{"compound": "Mo replacing Ni at the Σ5 (310) symmetric tilt boundary about [001] in fluorite-structured NiSi2", "system": "substituting for Ni 1.9 Å from the boundary plane, one solute atom per 0.92 nm²", "method": "r2SCAN meta-GGA", "remark": "not checked against measurements", "E_seg vs. substitutional solute in bulk NiSi2 (E_seg < 0: segregation favored) [eV]": 0.31}